{"compound": "α-cristobalite SiO2(101) slab bearing 4.9 single silanols (≡Si-OH) per square nanometer of surface", "system": "band of the C-C stretch of CH3 bonded to C (mixed with the torsion of OH bonded to Si; the lower in wavenumber of 2 such; one mode per cell) at the reacting site after the step O-HfCl3* + tBuOH → O-HfCl2(OtBu)* + HCl (earlier: HfCl4 binds at O-H and loses Cl as HCl), computational cell 1.6 nm² in area", "method": "DFT (PBEsol)", "remark": "not checked against measurements; the product may have lower forms", "IR intensity per cell with the field normal to the surface [km/mol]": 2.6}